Calculated properties

formula & symmetry & system & method & remark & result \\
\hline
Ga$_{8}$PAs$_{7}$ & No. 35 & neutral gallium vacancy (VGa) (site 3 of 4), 32-atom cell, from the pure elements & r2SCAN+SOC & doubtful: it includes the strain energy of another functional's geometry & formation energy 4.04 eV \\
Mg$_{2}$RuH$_{6}$ & No. 225 & - & vdW-DF-C09 & doubtful: it includes the strain energy of another functional's geometry & formation energy -0.44 eV per atom \\